Task: estimate the r2SCAN+U+rVV10 result for vanadium tribromide (C2/c).
Answer: Neel temperature 27 K, TMF 308 K, Weiss constant θ -330 K, bandwidth of spin-wave excitations 77 meV, spin-wave velocity vsw (maximum) 35 km s⁻¹ and lowest spin-wave speed c_min 3.0 km s⁻¹
In experiments on VBr3 (R-3), the Curie-Weiss temperature is -20 K.

Q: What does r2SCAN+rVV10 give for Ca2YSe3 (Immm)?
A: The ρλ figure of merit along the worst transport axis is 27.3 ×10⁻¹⁶ Ω m².

Q: What does DFT (r2SCAN) give for the 121Sb Mössbauer effect in Sc6BiSb3As2 (C2/m)?
A: The site-averaged isomer shift δIS (rel. to InSb) is 1.22 mm/s.

Q: What does r2SCAN+rVV10 give for La4FeCl5 (C2/m)?
A: The shortest La–Fe bond length is 2.37 Å and the shortest La–Cl bond length is 2.90 Å.

Q: What does r2SCAN+rVV10 give for C18H33N3O5 (P1)?
A: The shear modulus of elasticity is 5.2 GPa, the Young's modulus is 13.6 GPa, the Poisson coefficient is 0.30, the density is 1.25 g/cc, the inverse volume compressibility is 11.0 GPa and the universal elastic anisotropy (AU) is 2.5.

Q: What does r2SCAN+rVV10 give for NaTlTcBr6 (P-31c)?
A: The me* is 5.80 m_e.

Task: estimate the DFT (r2SCAN) result for K3ScSb2O6 (P-3m1).
Answer: effective mass of electrons in the (001) plane 0.74 m_e and electron effective mass me* along the c direction 0.98 m_e

Task: estimate the hybrid DFT (HSE06) result for Na2AgPtO4 (P2/m).
Answer: largest absolute integrated magnetization in any Ag atomic sphere 0.44 Bohr magnetons and largest absolute integrated magnetization in any O atomic sphere 0.27 Bohr magnetons

Q: What does DFT (r2SCAN) give for Ca3Cu4Sn4 (C2/m)?
A: The formation energy from the elements is -0.4 eV/atom.

Q: What does r2SCAN+rVV10 give for TeSe2 (R-3m)?
A: The mean Bader atomic volume of tellurium is 22.1 Å3 and the mean Bader atomic volume of selenium is 34.6 Å3.

Task: estimate the DFT (r2SCAN) result for Ba8InSn2 (C2/m).
Answer: bulk modulus K 16 GPa

Q: What does r2SCAN+rVV10 give for Sb3Te2Se2 (C2/m)?
A: The EFG Vzz (Te) is -4.56 ×10²¹ V/m², the (Vxx − Vyy)/Vzz at the Te site is 0.13, the EFG Vzz (Se) is -5.19 ×10²¹ V/m² and the (Vxx − Vyy)/Vzz at the Se site is 0.09.